At the r2SCAN+rVV10 level, the band of the Si-H stretch of SiH bonded to three Si (2 modes per cell) at the reacting site after the step SiH2Cl2(g) → SiH2Cl* + Cl* (at two bonded surface atoms (bare Si and bare Ge)) on otherwise H-covered Si(110) (1.3 nm² cell) (remark: not checked against measurements; the product may have lower forms) shows an out-of-plane IR intensity per cell of 11 km/mol.